DFT results

formula	system	method	effective coordination of N atoms	mean N bond length [Å]
layered hexagonal AlN alloyed with Zn and Hf (8.33% and 8.33% of the cation sublattice, respectively), flat layers imposed	on a wurtzite-phase (0001) template at +2% epitaxial strain, single quasirandom Al$_{40}$Zn$_4$Hf$_4$N$_{48}$ supercell	r2SCAN+rVV10	3.8	1.896